hexagonal Ag3Al2Sc (P63/mmc) / DFT (r2SCAN) / incompressibility 98 GPa
Ac2Ni2In (Cmmm) / DFT (r2SCAN) / number of 6d electrons per actinium atom in filled states 2.3 / occupied Ac 6d band center relative to the Fermi level -2.30 eV / number of 5f electrons per actinium atom in filled states 0.4 / occupied Ac 5f band center relative to the Fermi level -1.80 eV / number of 3d electrons per nickel atom in filled states 8.9 / occupied Ni 3d band center relative to the Fermi level -1.66 eV
tetragonal AlCa2Ni3P4 (P-4m2) / DFT (r2SCAN) / electric field gradient V_zz at Ca 0.85 ×10²¹ V/m² / asymmetry parameter of the electric field gradient at Ca 0.36 / absolute value of eQV_zz/h at the calcium nucleus 0.836 MHz / highest NQR transition frequency for Ca 0.177 MHz / electric field gradient V_zz at Al -0.32 ×10²¹ V/m² / asymmetry parameter of the electric field gradient at Al 0.00
orthorhombic F6NO2Ta (Cmmm) / r2SCAN+rVV10 / hole effective mass along the a axis 6.7 m0 / m_h* (∥ c) 12 m0 / hole mass along the b-axis 16 m0
trigonal F6InRbSn (P312) / hybrid DFT (HSE06) / theoretical bandgap energy 4.80 eV
rhombohedral Mn2O8P2Sr (R-3) / r2SCAN+U / max. atomic-sphere spin moment m_s 4.21 μB
KCaP3O9 (P-6c2) / r2SCAN shifted to the HSE06 gap / n_∞ 1.52 / high-frequency dielectric constant 2.32 / refractive index at 589 nm 1.53 / optical birefringence (λ → ∞) 0.025 / optical anisotropy Δn (589 nm) 0.027 / reciprocal dispersive power 82
triclinic C18H20N4O8 (P-1) / r2SCAN+rVV10 / E_form -0.25 eV/atom